Si-rich a-SiN:H with 13 at.% H (Si<sub>52</sub>N<sub>56</sub>H<sub>16</sub> model), reaction Si-N + H2 → Si-H + H-N of one molecule with one Si-N bond, at one 1.79 Å bond picked as typical, with the attacked Si bonded to 1 H, 2 N and 1 Si, and the leaving N to 3 Si at angles of 108° and 115° to the bond
functional: r²SCAN+rVV10
remark: this method missed its lab check on reaction energies; the glass is a bond-switching model
Gibbs free energy of reaction at 25 °C with each gas at 1 bar: 1.66 eV
Gibbs free energy of reaction at 400 °C with each gas at 1 bar: 2.16 eV
Gibbs free energy of reaction at 900 °C with each gas at 1 bar: 2.84 eV

a-SiC:H (42 at.% H, Si<sub>40</sub>C<sub>44</sub>H<sub>60</sub>), reaction Si-H + H2 → Si-H + H2 of one molecule with one Si-H bond, at one 1.5 Å bond picked as typical, with the attacked Si bonded to 1 H and 3 C, and the leaving H to 1 Si
functional: r²SCAN+rVV10
remark: this method missed its lab check on reaction energies; the glass is a bond-switching model; an exchange, so it measures only a rearrangement of the glass
ΔG of reaction with the byproduct outgassed at 25 °C, 1 bar per gas: 0.00 eV
ΔG of reaction with the byproduct outgassed at 400 °C, 1 bar per gas: 0.00 eV
ΔG of reaction with the byproduct outgassed at 900 °C, 1 bar per gas: 0.00 eV